With r2SCAN ΔSCF on r2SCAN+rVV10 geometries, we obtain for a Si atom (in H8NSi3; bonded to 3 H and N; Si-N 1.70 Å) of reacted trisilylamine (split into H8NSi3 (on Si) and H (on Si)) on bare Si(100), with buckled dimers (p(2×2)) (coverage 0.85 per nm²) (remark: its lab check passed, but had no case like this; other products may be lower) a core-level Si 2p3/2 binding energy (from the vacuum level of the adsorbate-free surface, calibrated to one measured line) of 106.61 eV, a core-level Si 2p3/2 binding-energy shift (relative to the substrate's own line) of 2.37 eV, an initial-state part of the Si 2p3/2 shift (relative to the substrate's own line) of 1.33 eV and a final-state (screening) part of the Si 2p3/2 shift (relative to the substrate's own line) of 1.04 eV.

With r2SCAN ΔSCF on r2SCAN+rVV10 geometries, we obtain for a surface Si atom (bonded to F and 3 O; 1.6 Å below the surface's top heavy atom; one of 4 alike) of am-SiO2 with a surface F concentration of 4.1 at./nm² (remark: its lab check passed, but had no case like this; one small patch, and a learned potential made the glass; the surface is metastable, as it has a lower form) a core-level Si 2p3/2 binding energy (from the vacuum level, calibrated to one measured line) of 109.78 eV, a core-level Si 2p3/2 binding-energy shift (relative to the substrate's own line) of 0.27 eV, an initial-state part of the Si 2p3/2 shift (relative to the substrate's own line) of 0.00 eV and a final-state (screening) part of the Si 2p3/2 shift (relative to the substrate's own line) of 0.27 eV.

Calculations on a surface Si atom (bonded to 3 Co and Si, and to S of the adsorbate; 0.1 Å above the adsorbate-free surface's top heavy atom; one of 2 alike) beside reacted COS (split into CO (on Co) and S (on Co and Si)) on bare CoSi2(111), ending in a Si-Co-Si trilayer (coverage 0.91 per nm²) with RPBE ΔSCF on r2SCAN+rVV10 geometries (remark: its lab check passed, but had no case like this; other products may be lower) yield a core-level Si 2p3/2 binding energy (from the Fermi level, calibrated to one measured line) of 99.23 eV and a core-level Si 2p3/2 binding-energy shift (relative to the substrate's own line) of -0.26 eV.

With RPBE ΔSCF on r2SCAN+rVV10 geometries, we obtain for a surface Si atom (bonded to 4 Ni, and to C of the adsorbate; 0.1 Å above the adsorbate-free surface's top heavy atom) beside intact adsorbed CF2 on bare NiSi(010), in the setting Pnma, whose b is the shortest axis (coverage 0.89 per nm²) (remark: its lab check passed, but had no case like this; the thin slab distorts; the surface is metastable, as it has a lower form; at best metastable, as a reacted form is lower; a bond of the surface opens) a core-level Si 2p3/2 binding energy (from the Fermi level, calibrated to one measured line) of 99.22 eV and a core-level Si 2p3/2 binding-energy shift (relative to the substrate's own line) of -0.46 eV.

With PBEsol ΔSCF on r2SCAN+rVV10 geometries, we obtain for a Si atom (in Cl2HSi; bonded to H and 2 Cl, and to O of the surface) of reacted SiHCl3 (split into Cl2H2OSi (with OH from the slab, with no bond to the surface) and Cl (on Al)) on amorphous Al2O3 with 7.2 OH groups/nm² (adsorbate coverage of 0.90 per nm²) (remark: its lab check passed, but had no case like this; one small patch, and a learned potential made the glass; the surface is metastable, as it has a lower form; other products may be lower) a core-level Si 2p3/2 binding energy (from the vacuum level of the adsorbate-free surface, calibrated to one measured line) of 107.78 eV.